{"compound": "4H-SiC", "space_group": "P63mc", "system": "Zr on C's site, 4H polytype, quasi-cubic (k) C site, charge +1, 1 unpaired electron, Zr relaxed off the site", "method": "r2SCAN + T-matrix", "remark": "not checked against measurements; the defect's scattering is probably a little low; a charged defect's resonance can depend on the cell's size; leaves out scattering by the defect's spin or reorientation", "lowest-lying phonon scattering resonance frequency, phase-shift derived, sharp or broad [THz]": 4.5}